Simulation summary

polar orthorhombic HfO2 [Pca2_1, orthorhombic], Sr–Zr complex (SrHf–ZrHf) | DFT (r2SCAN) | binding energy ((Sr_{Hf}-Zr_{Hf})[0] from Sr_{Hf}[0] + Zr_{Hf}[0], > 0 is attractive) 0.04 eV | binding energy ((Sr_{Hf}-Zr_{Hf})[-2] from Sr_{Hf}[-2] + Zr_{Hf}[0], > 0 is attractive) 0.00 eV
zinc-blende CdTe [F-43m], Cl on Te's site next to Ga on Cd's site | DFT (r2SCAN) | binding energy ((Cl_{Te}-Ga_{Cd})[+2] from Cl_{Te}[+1] + Ga_{Cd}[+1], > 0 is attractive) -0.46 eV
monoclinic O2Zr, Ge–Ta complex (GeZr–TaZr) | hybrid DFT (HSE06) (remark: some electrons of Ge_Zr–Ta_Zr(-2) may be the host's own) | binding energy (n-type limit, E_F = E_c, > 0 is attractive) 0.12 eV
GaInO4Zn [P2/m, monoclinic], Al–vacancy complex (AlZn–VGa), alloy in an ordered configuration | hybrid DFT (HSE06) (remark: Al_Zn–v_Ga(-2) can rearrange into a lower defect; Al_Zn–v_Ga can rearrange into a lower defect; v_Ga can rearrange into a lower defect) | binding energy (n-type limit, E_F = E_c, > 0 is attractive) 1.41 eV
hexagonal BN, C–Mg complex (CN–MgB) | DFT (r2SCAN) (remark: C_N–Mg_B(-1) has rearranged away from the named sites) | binding energy ((C_{N}-Mg_{B})[-1] from C_{N}[0] + Mg_{B}[-1], > 0 is attractive) 0.79 eV
sapphire (Al2O3), vacancy–vacancy complex (VO–VO) | hybrid DFT (HSE06) (remark: v_O–v_O(-4) may not be converged; the host may rearrange around v_O–v_O(-4)) | binding energy (n-type limit, E_F = E_c, > 0 is attractive) 1.12 eV
4H-CSi, B–H complex (B_{Si}–H_{i}) | DFT (r2SCAN) | binding energy ((B_{Si}-H_{i})[0] from B_{Si}[-1] + H_{i}[+1], > 0 is attractive) 2.33 eV | binding energy ((B_{Si}-H_{i})[-1] from B_{Si}[-1] + H_{i}[0], > 0 is attractive) 1.56 eV
cubic In2O3, Ti–Zn complex (TiIn–ZnIn) | hybrid DFT (HSE06) (remark: the host may rearrange around Ti_In–Zn_In(+2); the host may rearrange around Zn_In(+1)) | binding energy (Fermi level at the host's own trapped hole's level, > 0 is attractive) -0.10 eV
HfO4Zr [Pc, monoclinic], La–Sr complex (LaHf–SrHf), alloy in an ordered configuration | PBE0 (remark: the host may rearrange around La_Hf–Sr_Hf(+2); the host may rearrange around La_Hf(+1); the host may rearrange around Sr_Hf(+1)) | binding energy ((La_{Hf}-Sr_{Hf})[+2] from La_{Hf}[+1] + Sr_{Hf}[+1], > 0 is attractive) 0.04 eV
hexagonal GaN, B–vacancy complex (BGa–VGa) | DFT (r2SCAN) (remark: B_Ga–v_Ga can rearrange into a lower defect) | binding energy ((B_{Ga}-Vac_{Ga})[+1] from B_{Ga}[0] + Vac_{Ga}[+1], > 0 is attractive) 0.46 eV | binding energy ((B_{Ga}-Vac_{Ga})[0] from B_{Ga}[0] + Vac_{Ga}[0], > 0 is attractive) 0.40 eV | binding energy ((B_{Ga}-Vac_{Ga})[-1] from B_{Ga}[0] + Vac_{Ga}[-1], > 0 is attractive) 0.42 eV | binding energy ((B_{Ga}-Vac_{Ga})[-2] from B_{Ga}[0] + Vac_{Ga}[-2], > 0 is attractive) 0.43 eV | binding energy ((B_{Ga}-Vac_{Ga})[-3] from B_{Ga}[0] + Vac_{Ga}[-3], > 0 is attractive) 0.39 eV
monoclinic Ga2O3, C–Mg complex (CO–MgGa) | hybrid DFT (HSE06) (remark: C_O–Mg_Ga(+5) has rearranged away from the named sites; C_O–Mg_Ga(+5) may not be converged; the host may rearrange around C_O–Mg_Ga(+5); C_O(+5) may not be converged) | binding energy (Fermi level at the host's own trapped hole's level, > 0 is attractive) 3.80 eV
C [Fd-3m, cubic], Be–C complex (Be_{C}–C_{i}) | hybrid DFT (HSE06) | binding energy (n-type limit, E_F = E_c, > 0 is attractive) -0.26 eV